Calculated properties

compound, symmetry, system, theory, remark, ⁹¹Zr isotropic hyperfine coupling constant [MHz]
monoclinic ZrO2, P21/c, "C_O-Ge_Zr pair, charge -1, spin 1/2, on the O site with 4 Zr at a mean 2.21 Å, about C1 symmetry, nucleus: Zr with 6 O at 2.05 to 2.30 Å and 1 C at 2.37 Å, 2.37 Å from the atom with the most spin", HSE06, this charge is never the stable one; the isotropic part is numerically unsure by about 3 MHz; the isotropic part lacks core polarization, -64.4
ordered Hf0.5Zr0.5O2, Pc, "Mg_Hf-W_Hf pair, polar orthorhombic phase, Hf and Zr in alternate (001) planes, charge -2, spin 1, about C1 symmetry, nucleus: Zr with 7 O at 2.07 to 2.31 Å, 3.4 Å from the atom with the most spin", r²SCAN on HSE06 geometries, hardly checked against measurements for such a metal; the isotropic part is numerically unsure by about 3 MHz; the isotropic part lacks core polarization; in a test radical the isotropic part was over 25% off the all-electron value, -4.95